crystal & symmetry & method & absorption cross section per unit volume of a small sphere in water from 400 to 700 nm [μm²/μm³] & absorption cross section per unit volume of a small sphere in water from 700 to 1350 nm [μm²/μm³] \\
\hline
LiErGe & P-62m, No. 189 & r2SCAN & 11 & 3.1 \\